1. ZnNb4SiC2 in P-6m2: HSE ΔEf -0.58 eV per atom
2. TaPbF6 in R-3: HSE ΔEf -2.85 eV per atom
3. RhMoWTa in P4mm: SCAN ΔEf -0.09 eV per atom
4. TiNbV4 in F-43m: MACE-MPA-0 (machine-learned potential) ΔEf -0.01 eV per atom
5. InCuMgS3 in Cm: optPBE-vdW (remark: doubtful: it includes the strain energy of another functional's geometry) ΔEf -0.91 eV per atom
6. SnRh2Y in I4/mmm: GGA-PBEsol ΔEf -0.80 eV per atom
7. SnCd3Te4 in I-42m: r²SCAN+SOC (remark: doubtful: it includes the strain energy of another functional's geometry) ΔEf -0.38 eV per atom
8. Au2LaB2C in I4/mmm: vdW-DF (remark: doubtful: it includes the strain energy of another functional's geometry) ΔEf -0.21 eV per atom